DFT results

r2SCAN gives GaNaTe₂ (R3m, No. 160) an energy of formation of -0.54 eV/atom.
r2SCAN predicts that SeY₂ (P3̄m1, No. 164) has an energy of formation of -1.35 eV/atom.
r2SCAN predicts that KGeSiH (P3m1) has an energy of formation of -0.15 eV/atom.
r2SCAN gives BBe₂F₂O₃Tl (R32, No. 155) an energy of formation of -2.78 eV/atom.
r2SCAN gives GeIrLaO (P4/nmm, No. 129) an energy of formation of -1.98 eV/atom.
In the lab, HgS (F-43m) shows a formation enthalpy of -53.6 kJ/mol (metacinnabar, 298 K). r²SCAN+rVV10 gives beta-HgS (F-43m) an energy of formation of -0.20 eV/atom.
LDA gives CaGeN₂ (I4̄2d, No. 122) an energy of formation of -0.95 eV/atom.
PBEsol predicts that Na₅O₁₂P₃Si (R3̄, No. 148) has an energy of formation of -2.31 eV/atom.